{"compound": "gas-phase reaction Al(N(CH3)2)2Br → Al(N(CH3)2)Br + N(CH3)2", "method": "rev-vdW-DF2//PBE0-D3(BJ)", "remark": "not checked against measurements", "molar reaction enthalpy at 298 K [kJ/mol]": 348.4}
{"compound": "the gas-phase reaction WBr6 + NH3 → WBr5(NH2) + HBr", "method": "ωB97M-V//PBE0-D3(BJ)", "remark": "not checked against measurements", "enthalpy change of the reaction at 298 K [kJ/mol]": -9.1, "reaction Gibbs energy, ΔrG, at T = 298 K and p = 1 bar [kJ/mol]": -14, "reaction Gibbs energy, ΔrG, at T = 500 K and p = 1 bar [kJ/mol]": -18, "reaction Gibbs energy, ΔrG, at T = 700 K and p = 1 bar [kJ/mol]": -23}
{"compound": "the gas-phase reaction Ti(CH3)2Cp2 → Ti(CH3)2Cp + Cp", "method": "PBE0-D3(BJ)", "remark": "not checked against measurements", "molar reaction enthalpy at 298 K [kJ/mol]": 310.1, "ΔS at 298 K and 1 bar [J/(mol K)]": 259}
{"compound": "gas-phase reaction Zr(vinyl)(OMe)3 → ZrH(OMe)3 + C2H2", "method": "CCSD(T)//PBE0-D3(BJ)", "remark": "not checked against measurements", "enthalpy change of the reaction at 298 K [kJ/mol]": 171.8}
{"compound": "the gas-phase reaction Hf(CH3O)(MeCp)2(CH3) + SiH3OH → Hf(OSiH3)(MeCp)2(CH3) + CH3OH", "system": "second reactant: a molecular model of a lone silanol, in its smallest model; surface modeled: silica", "method": "PBE0-D3(BJ)//ωB97X-D3(BJ)", "remark": "not checked against measurements", "ΔH of reaction at 298 K [kJ/mol]": -24.9}
{"compound": "gas-phase reaction ZrCl3(OEt) → ZrCl3(OH) + C2H4", "method": "ωB97M-V//PBE0-D3(BJ)", "remark": "not checked against measurements", "enthalpy change of the reaction at 298 K [kJ/mol]": 71.3, "reaction Gibbs energy, ΔrG, at T = 298 K and p = 1 bar [kJ/mol]": 25, "reaction Gibbs energy, ΔrG, at T = 500 K and p = 1 bar [kJ/mol]": -9, "reaction Gibbs energy, ΔrG, at T = 700 K and p = 1 bar [kJ/mol]": -45}
{"compound": "homogeneous gas reaction in which Pt(CH3)2(CO) oxidatively adds Si2H6 to afford Pt(SiH3)2(CH3)2(CO)", "method": "ωB97M-V//ωB97X-D3(BJ)", "remark": "this method missed its lab check on transition metals' reaction enthalpies; a species has a lower, rearranged form; the bond is only partly broken in the product", "ΔH of reaction at 298 K [kJ/mol]": -116.1, "Gibbs free energy of reaction at 100 °C and 1 bar [kJ/mol]": -50.9, "Gibbs free energy of reaction at 200 °C and 1 bar [kJ/mol]": -33.5, "Gibbs free energy of reaction at 300 °C and 1 bar [kJ/mol]": -16.2, "Gibbs free energy of reaction at 400 °C and 1 bar [kJ/mol]": 0.9}
{"compound": "gas-phase reaction GaMe2(OMe) → GaHMe2 + HCHO", "method": "ωB97M-V//PBE0-D3(BJ)", "remark": "not checked against measurements", "enthalpy change of the reaction at 298 K [kJ/mol]": 153.4, "reaction Gibbs energy, ΔrG, at T = 298 K and p = 1 bar [kJ/mol]": 109, "reaction Gibbs energy, ΔrG, at T = 500 K and p = 1 bar [kJ/mol]": 78, "reaction Gibbs energy, ΔrG, at T = 700 K and p = 1 bar [kJ/mol]": 47}
{"compound": "the gas-phase reaction Al(dmap)Cl2 → Al(CH3)Cl2 + CH3N(CH3)CH2CHO", "system": "dmap: 1-dimethylamino-2-propoxide", "method": "RPBE//PBE0-D3(BJ)", "remark": "not checked against measurements", "molar reaction enthalpy at 298 K [kJ/mol]": 205.0}
{"compound": "gas-phase reaction Al(CH3CH(CH2)CH3)2(CH3O) → Al(CH3O) + CH3CH(CH3)CH2CH2CH(CH3)CH3", "method": "CCSD(T)//PBE0-D3(BJ)", "remark": "not checked against measurements", "molar reaction enthalpy at 298 K [kJ/mol]": 75.7}
{"compound": "insertion SiH3CH3(g) + SiH2(g) → CH3SiH2SiH3(g)", "method": "PW6B95-D3(BJ)//ωB97X-D3(BJ)", "ΔH of reaction at 298 K [kJ/mol]": -230.9}
{"compound": "gas-phase reaction Ba(Me-amd)2 + H2O → Ba(OH)(Me-amd) + HMe-amd", "system": "Me-amd: N,N'-dimethylacetamidinato", "method": "ωB97M-V//PBE0-D3(BJ)", "remark": "not checked against measurements", "enthalpy change of the reaction at 298 K [kJ/mol]": 11.6, "reaction Gibbs energy, ΔrG, at T = 298 K and p = 1 bar [kJ/mol]": 1, "reaction Gibbs energy, ΔrG, at T = 500 K and p = 1 bar [kJ/mol]": -8, "reaction Gibbs energy, ΔrG, at T = 700 K and p = 1 bar [kJ/mol]": -18}